First-principles data

ωB97M-V//ωB97X-D3(BJ) predicts that the gas-phase ion-pair formation e⁻ + NiCl2(thf) → NiCl2⁻ + THF⁺ + e⁻ (thf: tetrahydrofuran) (remark: not checked against measurements) has a thermochemical threshold energy at 0 K of 7.32 eV.